Y2FeB (R3m, no. 160) by r2SCAN+rVV10 → plasma frequency ω_p 2.52 eV, v_F,rms 2.87 ×10⁵ m/s, ρ·λ 26.7 ×10⁻¹⁶ Ω m², smallest principal plasma frequency 1.63 eV, maximum Drude plasma frequency 2.86 eV, resistivity–mean free path product along the best axis 22.4 ×10⁻¹⁶ Ω m²
TlAg2MnCl6 (P1) by r2SCAN+U+rVV10 → plasma frequency ω_p 0.59 eV, v_F,rms 1.56 ×10⁵ m/s, ρ·λ 237 ×10⁻¹⁶ Ω m², smallest principal plasma frequency 0.53 eV, maximum Drude plasma frequency 0.67 eV, resistivity–mean free path product along the best axis 194 ×10⁻¹⁶ Ω m²
Cu2AgAu2Zn2 (C2/m, no. 12) by r2SCAN → plasma frequency ω_p 7.48 eV, v_F,rms 11.5 ×10⁵ m/s, ρ·λ 10.5 ×10⁻¹⁶ Ω m², smallest principal plasma frequency 6.59 eV, maximum Drude plasma frequency 8.08 eV, resistivity–mean free path product along the best axis 9.20 ×10⁻¹⁶ Ω m²
HfRuB4 (Cmmm, no. 65) by r2SCAN → plasma frequency ω_p 4.18 eV, v_F,rms 5.13 ×10⁵ m/s, ρ·λ 15.8 ×10⁻¹⁶ Ω m², smallest principal plasma frequency 3.76 eV, maximum Drude plasma frequency 4.91 eV, resistivity–mean free path product along the best axis 11.9 ×10⁻¹⁶ Ω m²
PdAg2Zn3 (P4/mmm, no. 123) by r2SCAN → plasma frequency ω_p 8.29 eV, v_F,rms 11.8 ×10⁵ m/s, ρ·λ 8.72 ×10⁻¹⁶ Ω m², smallest principal plasma frequency 7.90 eV, maximum Drude plasma frequency 8.48 eV, resistivity–mean free path product along the best axis 8.22 ×10⁻¹⁶ Ω m²
Fe2RhIr9 (P4/mmm, no. 123) by r2SCAN → plasma frequency ω_p 3.90 eV, v_F,rms 3.02 ×10⁵ m/s, ρ·λ 11.1 ×10⁻¹⁶ Ω m², smallest principal plasma frequency 3.49 eV, maximum Drude plasma frequency 4.10 eV, resistivity–mean free path product along the best axis 10.1 ×10⁻¹⁶ Ω m²
ScMgIrPt (F-43m, no. 216) by r2SCAN → plasma frequency ω_p 3.82 eV, v_F,rms 6.16 ×10⁵ m/s, ρ·λ 22.9 ×10⁻¹⁶ Ω m²
SrAg2GaSn (I4mm, no. 107) by r2SCAN → plasma frequency ω_p 5.40 eV, v_F,rms 8.05 ×10⁵ m/s, ρ·λ 14.7 ×10⁻¹⁶ Ω m², smallest principal plasma frequency 4.85 eV, maximum Drude plasma frequency 6.36 eV, resistivity–mean free path product along the best axis 12.1 ×10⁻¹⁶ Ω m²